Calculated properties

transition-state theory on r²SCAN+rVV10 gives the reaction OH* + Hhfac → hfac* + H2O (Hhfac = hexafluoroacetylacetone (enol)) on model SiOCH: methylated a-SiO2, 2.8 Si-CH3 nm⁻², 1.4 OH nm⁻² (supercell area 1.45 nm², p_gas = 10 Pa) (remark: not checked against measurements; one patch of a glass that a learned potential made; the slab may have a lower form) a Arrhenius activation energy of desorption of the gaseous product (250 °C) of 0.14 eV, a log10 of the prefactor of desorption of the gaseous product in s⁻¹ (250 °C) of 14.3 and a log10 of the rate constant of desorption of the gaseous product in s⁻¹ (250 °C) of 13.0.